DFT results

An O atom (bonded to 2 In and 2 Zn at 1.95 to 2.25 Å) in amorphous ternary oxide containing indium and zinc in a mole ratio of 1 to 3 (quenched structure 1, no defects) was studied in HSE06 on r2SCAN geometries (remark: such values missed their lab check; a learned potential made the glass), where its quadrupole coupling C_Q of ¹⁷O equals 3.80 MHz.
Within DFT (r2SCAN), an O atom (bonded to 1 In and 3 Zn; 3.54 Å from the defect) at interstitial H (charge +1; as a hydroxyl; nearest metals In at 2.6 Å, In at 2.7 Å, Zn at 2.8 Å, Zn at 3.0 Å and In at 3.1 Å) in amorphous InGaZnO<sub>4</sub> with a low mass density of 5.53 g cm⁻³ (remark: such values missed their lab check; a learned potential made the glass) is found to have a quadrupole coupling C_Q of ¹⁷O of -1.68 MHz and a field-gradient asymmetry η of 0.31.
Within HSE06 on r2SCAN geometries, an O atom (bonded to 3 In at 2.07 to 2.12 Å) in In<sub>2</sub>O<sub>3</sub> with an amorphous structure (quenched structure 1, no defects) (remark: such values missed their lab check; a learned potential made the glass) is found to have a quadrupole coupling C_Q of ¹⁷O of 5.90 MHz.
Within DFT (r2SCAN), an O atom (bonded to 2 In and 1 Ga; 3.97 Å from the defect) at interstitial H (charge +1; as a hydroxyl; nearest metals In at 2.5 Å, Ga at 2.7 Å, In at 2.7 Å, In at 2.8 Å and In at 3.1 Å) in amorphous In-Ga-Zn-O (In:Ga:Zn = 2:1:1) (remark: such values missed their lab check; a learned potential made the glass) is found to have a quadrupole coupling C_Q of ¹⁷O of 5.10 MHz and a field-gradient asymmetry η of 0.19.
An O atom (bonded to 2 In and 1 Ga; 3.70 Å from the defect) at an O vacancy (charge 0; the missing O was bonded to 3 In; nearest metals In at 1.9 Å, In at 2.0 Å, In at 2.3 Å, In at 3.5 Å and In at 3.8 Å) in amorphous In-Ga-Zn-O (In:Ga:Zn = 10:1:1) was studied in LAK on r2SCAN geometries (remark: such values missed their lab check; a learned potential made the glass; it may ionize in a larger cell), where its quadrupole coupling C_Q of ¹⁷O equals 4.99 MHz.
Within DFT (r2SCAN), an O atom (bonded to 1 Ga and 3 Zn; 3.26 Å from the defect) at an O vacancy (charge +2; the missing O was bonded to 1 In, 1 Ga and 1 Zn; nearest metals In at 2.3 Å, Zn at 2.5 Å, Ga at 2.7 Å, In at 3.4 Å and In at 3.5 Å) in amorphous In-Ga-Zn-O (In:Ga:Zn = 1:1:4) (remark: such values missed their lab check; a learned potential made the glass) is found to have a quadrupole coupling C_Q of ¹⁷O of -2.29 MHz and a field-gradient asymmetry η of 0.08.
An O atom (bonded to 3 Ga at 1.84 to 2.00 Å) in amorphous ternary oxide containing indium and gallium in a mole ratio of 1 to 5 (quenched structure 1, no defects) was studied in HSE06 on r2SCAN geometries (remark: such values missed their lab check; a learned potential made the glass), where its quadrupole coupling C_Q of ¹⁷O equals 4.39 MHz.
Within LAK on r2SCAN geometries, an O atom (bonded to 1 In, 1 Ga and 1 Zn; 2.21 Å from the defect) at an O vacancy (charge 0; the missing O was bonded to 2 In and 2 Ga; nearest metals Ga at 1.5 Å, Ga at 1.9 Å, In at 2.4 Å, In at 2.5 Å and Zn at 3.5 Å) in amorphous In-Ga-Zn-O (In:Ga:Zn = 4:2:3) (remark: such values missed their lab check; a learned potential made the glass; it may ionize in a larger cell) is found to have a quadrupole coupling C_Q of ¹⁷O of 5.37 MHz.
Within HSE06 on r2SCAN geometries, an O atom (neighbours Zn at 1.93 Å (which has 4 O), In at 2.09 Å (5 O), In at 2.14 Å (6 O); 2.01 Å from the defect) at an O vacancy (charge +2; the missing O was bonded to 2 In and 2 Zn; nearest metals Zn at 1.8 Å, In at 2.3 Å, Zn at 2.9 Å, In at 2.9 Å and Zn at 3.2 Å) in amorphous In-Ga-Zn-O (In:Ga:Zn = 2:1:2) (remark: such values missed their lab check; a learned potential made the glass) is found to have a quadrupole coupling C_Q of ¹⁷O of 6.45 MHz and a field-gradient asymmetry η of 0.29.
Within HSE06 on r2SCAN geometries, an O atom (bonded to 1 Ga and 3 Zn; 2.32 Å from the defect) at interstitial H (charge -1; as a hydroxyl; nearest metals Zn at 2.2 Å, In at 2.5 Å, In at 2.6 Å, Ga at 2.7 Å and Zn at 2.7 Å) in amorphous In-Ga-Zn-O (In:Ga:Zn = 2:2:1) (remark: such values missed their lab check; a learned potential made the glass; metals trap two of the electrons, and in HSE06 such forms are almost never as stable as charge +1; includes a lasting rearrangement of the glass) is found to have a quadrupole coupling C_Q of ¹⁷O of -2.08 MHz.
Within HSE06 on r2SCAN geometries, an O atom (bonded to 2 In and 1 Zn; to 3 In and 1 Zn without the defect; 1.66 Å from the defect) at interstitial H (charge -1; as a hydroxyl; nearest metals In at 2.5 Å, Zn at 2.6 Å, In at 2.7 Å, In at 2.9 Å and In at 2.9 Å) in amorphous ternary oxide containing indium and zinc in a mole ratio of 2 to 1 (remark: such values missed their lab check; a learned potential made the glass; it may ionize in a larger cell; metals trap two of the electrons, and in HSE06 such forms are almost never as stable as charge +1; includes a lasting rearrangement of the glass) is found to have a quadrupole coupling C_Q of ¹⁷O of -4.35 MHz.
Within HSE06 on r2SCAN geometries, an O atom (bonded to 3 Ga; 2.98 Å from the defect) at an O vacancy (charge 0; the missing O was bonded to 3 Ga; nearest metals Ga at 1.3 Å, Ga at 1.7 Å, Ga at 2.4 Å, Ga at 3.3 Å and Ga at 3.7 Å) in Ga<sub>2</sub>O<sub>3</sub> with an amorphous structure (remark: such values missed their lab check; a learned potential made the glass) is found to have a quadrupole coupling C_Q of ¹⁷O of 6.21 MHz.
An O atom (bonded to 1 In, 1 Ga and 1 Zn; 3.79 Å from the defect) at an O vacancy (charge +2; the missing O was bonded to 2 In and 1 Zn; nearest metals In at 2.3 Å, In at 2.6 Å, Zn at 2.8 Å, Ga at 2.9 Å and Ga at 3.4 Å) in amorphous In-Ga-Zn-O (In:Ga:Zn = 3:2:1) was studied in HSE06 on r2SCAN geometries (remark: such values missed their lab check; a learned potential made the glass), where its quadrupole coupling C_Q of ¹⁷O equals -3.75 MHz.
Within DFT (r2SCAN), an O atom (bonded to 2 In and 1 Zn; 2.70 Å from the defect) at an O vacancy holding two H (charge 0; as two H on metals; the missing O was bonded to 3 In and 1 Ga; nearest metals Ga at 1.8 Å, In at 2.3 Å, In at 2.7 Å, In at 2.7 Å and In at 3.4 Å) in amorphous In-Ga-Zn-O (In:Ga:Zn = 3:1:1) (remark: such values missed their lab check; a learned potential made the glass) is found to have a quadrupole coupling C_Q of ¹⁷O of 6.00 MHz and a field-gradient asymmetry η of 0.14.
Within DFT (r2SCAN), an O atom (bonded to 3 In and 1 Ga at 1.85 to 2.22 Å) in amorphous ternary oxide containing indium and gallium in a mole ratio of 3 to 1 (quenched structure 3, no defects) (remark: such values missed their lab check; a learned potential made the glass) is found to have a quadrupole coupling C_Q of ¹⁷O of 1.89 MHz and a field-gradient asymmetry η of 0.55.
An O atom (bonded to 3 Ga at 1.87 to 1.96 Å) in amorphous In-Ga-Zn-O (In:Ga:Zn = 1:2:1) (quenched structure 1, no defects) was studied in LAK on r2SCAN geometries (remark: such values missed their lab check; a learned potential made the glass), where its quadrupole coupling C_Q of ¹⁷O equals 4.07 MHz.